At the DFT-LDA level, arsenic at the selenium position (As_Se) in wurtzite ZnSe (space group P6_3mc, No. 186) (+2% biaxial strain in the (0001) plane, 1/18 doping) (remark: doubtful) shows a total magnetic moment per cell of 0.001 Bohr magnetons and a highest spin moment of any atom of 0.000 Bohr magnetons. According to PBE+D3(BJ), gallium at the tin position (Ga_Sn) in barium tin fluoride (BaSnF4) (space group P4/nmm, No. 129) (substituted fraction x = 1/4) has a total magnetic moment per cell of 1 Bohr magnetons and a highest spin moment of any atom of 0.137 Bohr magnetons. At the PBE+D3 level, the neutral potassium vacancy (V_K) in perovskite KMgF3 (supercell of 40 atoms) (remark: doubtful) shows a total magnetic moment per cell of 0.002 Bohr magnetons and a highest spin moment of any atom of 0.000 Bohr magnetons. At the DFT (PBE) level, Si substituting for In (site 2 of 2) in InGaB2P2Sb2 (space group P3m1) (25% Si) (remark: doubtful) shows a total magnetic moment per cell of 0.033 Bohr magnetons and a highest spin moment of any atom of 0.004 Bohr magnetons. According to PBE+D3(BJ), a neutral Se-on-I antisite in SbSeI (space group Pnma) (24-atom cell) has a total magnetic moment per cell of 0.997 Bohr magnetons and a highest spin moment of any atom of 0.266 Bohr magnetons. According to DFT (PBEsol), the neutral magnesium vacancy (V_Mg) (site 2 of 4) in ordered Cd0.2Mg0.8S (space group Cm, No. 8) (supercell of 30 atoms) has a total magnetic moment per cell of 1.957 Bohr magnetons and a highest spin moment of any atom of 0.263 Bohr magnetons. At the r2SCAN+rVV10 level, a neutral N interstitial in Hf2N2O (space group I4/mmm) (25-atom cell) shows a total magnetic moment per cell of 1 Bohr magnetons and a highest spin moment of any atom of 0.441 Bohr magnetons. According to r2SCAN meta-GGA, vanadium at the titanium position (site 1 of 2) in barium strontium titanium oxide (BaSr2Ti3O9) (space group P-3m1, No. 164) (substituted fraction x = 1/9) has a total magnetic moment per cell of 1 Bohr magnetons and a highest spin moment of any atom of 0.665 Bohr magnetons. According to HSE06 hybrid DFT, As substituting for Te in a sheet of GaTe (1 in 18) (remark: doubtful) has a total magnetic moment per cell of 1 Bohr magnetons. At the SCAN level, B substituting for Ge (site 2 of 2) in SnGe2SiO8 (space group Imm2) (25% B) (remark: doubtful) shows a total magnetic moment per cell of 1 Bohr magnetons. At the PBE+D3(BJ) level, P substituting for O (site 1 of 4) in Mg5ZnO6 (space group P2/m) (1 in 12) (remark: doubtful: the moment doesn't fit the electron count, so bands are partly filled on this k-mesh) shows a total magnetic moment per cell of 0.737 Bohr magnetons and a highest spin moment of any atom of 0.365 Bohr magnetons. At the DFT (PBEsol) level, the neutral lanthanum vacancy (V_La) (site 2 of 2) in lithium lanthanum gold oxide (LiLa4AuO8) (space group Cmmm, No. 65) (supercell of 28 atoms) shows a total magnetic moment per cell of 2.998 Bohr magnetons and a highest spin moment of any atom of 0.369 Bohr magnetons.